Calculated properties

| formula | system | theory | remark | result |
|---|---|---|---|---|
| bare β-Si3N4(0001) | O atom (bonded to C; O-C 1.14 Å; one of 3 alike) of intact adsorbed Mo(CO)6, coverage 0.67 per nm² | r2SCAN ΔSCF on r2SCAN+rVV10 geometries | not checked against measurements; the surface is metastable, as it has a lower form; at best metastable, as a reacted form is lower | ΔEB(O 1s) vs. O bonded to C in gas-phase molybdenum hexacarbonyl -0.93 eV; initial-state part of the O 1s shift (relative to O bonded to C in gaseous hexacarbonylmolybdenum) 0.15 eV; final-state (screening) part of the O 1s shift (relative to O bonded to C in gaseous hexacarbonylmolybdenum) -1.08 eV |
| amorphous phase of In-Ga-Zn-O with 5:1:3 cation stoichiometry | O atom (neighbours Zn at 1.97 Å (which has 4 O), Zn at 2.10 Å (5 O), In at 2.10 Å (6 O), In at 2.15 Å (5 O)), defect-free quenched configuration #6 | HSE06 ΔSCF on r2SCAN geometries | not checked against measurements; a learned potential made the glass | core-electron binding energy shift ΔCEBE of O 1s from the O mean in the defect-free film -0.06 eV |
| hydroxyl-terminated hexagonal La2O3(0001) with a surface OH density of 10.0 nm⁻² | surface O atom (bonded to 3 La, and to Hf of the adsorbate; 0.7 Å below the adsorbate-free surface's top heavy atom) beside intact adsorbed HfCl4, surface coverage 0.83 nm⁻² | HSE06 ΔSCF on r2SCAN+rVV10 geometries | its lab check passed, but had no case like this; one of several forms of this termination; the surface is metastable, as it has a lower form; the substrate's O line converged slowly; a bond of the surface opens; a little less sure, as it converged slowly | O 1s core-level shift with respect to the substrate line 1.09 eV |
| Al2O3/Al0.25Ga0.75N(0001) stack | O atom (bonded to 3 Al at 1.74 to 1.84 Å; 3.3 Å from the defect's centre; 1.4 Å into the amorphous Al2O3 from the interface at the N face (000-1) of Al0.25Ga0.75N) at an N dangling bond (backed by two Ga and one Al) with O in place of the N (charge 0; 1.2 Å into the Al0.25Ga0.75N from the interface at the N face (000-1) of Al0.25Ga0.75N) in a stack | r2SCAN ΔSCF on HSE06 geometries | atoms' shifts narrowly missed their lab check; one small model of the interface; the glass has partly ordered | O 1s core-level shift relative to the same atom in the defect-free structure -0.06 eV |